DFT results

Crystal & Space group & System & Functional & Remark & Result \\
\hline
the aqueous equilibrium [Ru(H2O)6]³⁺ + C5HF6O2⁻ ⇌ [Ru(C5HF6O2)(H2O)4]²⁺ + 2 H2O & - & ligand, in any protonation state: hexafluoroacetylacetonate & ωB97M-V/SMD//B3LYP-D4 with no outer waters & this method missed its lab check; the method's mean absolute error on like measurements is 8.1 log units & base-10 logarithm of the binding constant K at 25 °C 14.4; standard Gibbs free energy of reaction at 25 °C -82.3 kJ mol⁻¹ \\
amorphous TiO$_{2}$ with 4.1 OH per 100 Å² of surface & - & reaction Ru(tmm)(CO)3 → Ru(tmm)(CO)2* + CO (Ru(tmm)(CO)3 = tricarbonyl(trimethylenemethane)ruthenium) at a full inhibitor layer of trimethoxy(propyl)silane (bound by Si(nPr)(OMe)3 + H* → SiC5H13O2* + CH4O; 2.0 per nm²), 10 Pa gas pressure, 1.46 nm² cell & transition-state theory on rev-vdW-DF2//r2SCAN+rVV10 & not checked against measurements; one patch of a glass that a learned potential made; with estimated vibrations & log10 of the rate constant from the adsorbed state in s⁻¹ at 250 °C -5.5 \\
tetragonal P42/nmc Hf$_{0.5}$Zr$_{0.5}$O$_{2}$ with Sc substituting 6.25% of the cation sites and charge-compensating vacancies on 1.56% of the O sites & - & epitaxially strained to the (111) plane of the polar phase at +1% biaxial strain, in its own lowest-energy orientation, single Hf$_{15}$Zr$_{15}$Sc$_{2}$O$_{63}$ SQS & r2SCAN+rVV10 & the tetragonal cell is distorted, and is tetragonal only on average & Sc effective coordination number 6.2; mean bond distance of Sc to its bonded neighbours 2.143 Å; Hf effective coordination number 6.4; mean bond distance of Hf to its bonded neighbours 2.125 Å; Zr effective coordination number 6.6; mean bond distance of Zr to its bonded neighbours 2.151 Å \\
decomposition of surface-bound C$_{2}$H$_{2}$ to surface-bound CHC and H on Rh(111) with 4.0 coadsorbed CH$_{3}$C per nm² & - & 1.01 nm² surface supercell & harmonic transition-state theory on optB88-vdW//rev-vdW-DF2 & the same calculation in rev-vdW-DF2 missed its lab check on clean surfaces' barriers & log10 k$_{f}$(200 °C) in s⁻¹ 3.7; log10 k$_{f}$(300 °C) in s⁻¹ 5.5; log10 k$_{f}$(400 °C) in s⁻¹ 6.8; log10 of the reverse reaction rate per site in s⁻¹ at unit coverages and 300 °C 7.1 \\
GaN & P6$_{3}$mc & WZ, uniaxial strain ⊥ (0001), laterally clamped & DFT (PBEsol) & - & σ$_{true}$ (tension, ε = 15%) 31.6 GPa; σ$_{true}$ (tension, ε = 18%) 25.2 GPa \\
As substituting for Si at the Σ5 (001) twist grain boundary in diamond-cubic Si & - & charge number +1, interfacial solute concentration of one atom per 1.48 nm^2 & r2SCAN meta-GGA & not checked against measurements; no finite-size charge correction & min E$_{seg}$ vs. substitutional solute in bulk Si (E$_{seg}$ < 0: segregation favored) -0.26 eV \\
fluorine–calcium neutral-atom pair in isolation & - & lowest-energy state found, separate α and β spatial orbitals & scalar-relativistic r2SCAN & - & number of spin-up minus spin-down electrons with the atoms 1.6 Å apart 1 \\
TiN(100) (clean surface) & - & reaction Ru(C6H6)(chd) → Ru(chd)* + C6H6* (Ru(C6H6)(chd) = (benzene)(1,3-cyclohexadiene)ruthenium) at a full inhibitor layer of bis(dimethylamino)dimethylsilane (bound by SiMe2(NMe2)2 → SiC4H12N* + C2H6N*; 1.1 per nm²), less one molecule per cell,, 1.78 nm² surface unit cell & rev-vdW-DF2//r2SCAN+rVV10 & not checked against measurements; from a constrained structure, not a true saddle & ΔE$_{TS}$ (vs. separated reactants) -0.24 eV; activation energy from the adsorbed state 0.55 eV; ΔE‡ shift of the TS level by the inhibitor (inhibited − uninhibited, best site on each) 0.45 eV \\